crystal & system & theory & remark & Hf 4f core-level binding energy shift from the defect-free crystal [eV] \\
\hline
m-HfO$_{2}$ & Zr–H defect pair (Zr$_\text{Hf}$–H$_\text{i}$), charge -1, atom: Hf with 1 H at 2.00 Å and 7 O at 2.05 to 2.30 Å, 2.0 Å from the defect & PBEsol ΔSCF on r²SCAN geometries & such values missed their lab check, which had only other elements; the frozen core may make Hf's shifts 10 to 20% too large & -0.51 \\